{"formula": "anatase titanium dioxide", "case": "substitutional Fe on the Ti site, charge 0, spin 2, about D2d symmetry, nucleus: Ti with 6 O at 1.89 to 2.01 Å, 3.78 Å from the atom with the most spin, mean of 4 alike", "xc": "PBEsol on HSE06 geometries", "remark": "hardly checked against measurements for such a metal", "⁴⁷Ti Fermi contact term a_iso [MHz]": -0.31, "titanium-47 axial hyperfine parameter b, defined by A∥ = a + 2b [MHz]": -0.22}